First-principles data

Bi_Se (next to 3 Cd and 1 Zn) in trigonal CdZn2Se3 (#156) (substituted fraction x = 1/12) was studied in PBE (remark: doubtful: it includes the strain energy of another functional's geometry), where its substitution energy equals 2.66 eV.
Within MACE-MPA-0 (machine-learned potential), Li_Hg in trigonal HgZnS2 (#156) (substituted fraction x = 1/9) is found to have a substitution energy of -1.80 eV.
Cl_O in rhombohedral NaTlO2 (#166) (substituted fraction x = 1/14) was studied in WC (remark: doubtful: it includes the strain energy of another functional's geometry), where its substitution energy equals 0.88 eV.
Within RPBE, Co_Pd in cubic PdCd3 (#221) (substituted fraction x = 1/8) (remark: doubtful: it includes the strain energy of another functional's geometry) is found to have a substitution energy of 2.19 eV.
Within PET-OMAD-S (machine-learned potential), Ag_Au (next to 1 Au, 4 Cu and 5 In) in tetragonal Au3CuIn2 (#99) (substituted fraction x = 1/12) is found to have a substitution energy of 0.27 eV.
Within SevenNet-0 (machine-learned potential), P_C (next to 2 Mo and 4 W) in tetragonal WMoC (#119) (substituted fraction x = 1/10) is found to have a substitution energy of 1.36 eV.
Ca_K in orthorhombic K2ZrO3 (potassium zirconate) (#62) (substituted fraction x = 1/8) was studied in r²SCAN, where its substitution energy equals -0.01 eV.
Within PBEsol, O substituting for N in TiTaCN (R3m) (1 in 7) is found to have a substitution energy of -1.41 eV.
Within PBE+D3(BJ)-ATM, Te_As in orthorhombic SrAuAs (#63) (+3% biaxial strain in the (10-10) plane (indexed on the ordered cell), 1 in 8) (remark: doubtful: it includes the strain energy of another functional's geometry) is found to have a substitution energy of 0.10 eV.
Bi_Te (next to 6 Ge) in trigonal Ge2SbAlTe5 (#156) (substituted fraction x = 1/20) was studied in revPBE (remark: doubtful: it includes the strain energy of another functional's geometry), where its substitution energy equals 1.07 eV.
Cd_Bi in CuAu-type NaBi (substituted fraction x = 1/16) was studied in PET-MAD-S 1.6 (machine-learned potential), where its substitution energy equals 0.41 eV.
F_O (site 2 of 2) in tetragonal SrTiO3 (strontium titanate) (#127) (substituted fraction x = 1/18) was studied in PBEsol, where its substitution energy equals -0.42 eV.